DFT results

1. Sn3O4 (P21/c): HSE computed minimum vertical gap between the valence and conduction bands 2.82 eV, theoretical density 5.91 g/cm3
2. Ba₂Ge (Pnma): HSE computed minimum vertical gap between the valence and conduction bands 0.31 eV, computed band gap including spin-orbit coupling 0.32 eV
3. LiNO3 (R-3): HSE computed minimum vertical gap between the valence and conduction bands 5.09 eV
4. NaLaTi2O6 (Pmc21): r²SCAN computed minimum vertical gap between the valence and conduction bands 2.87 eV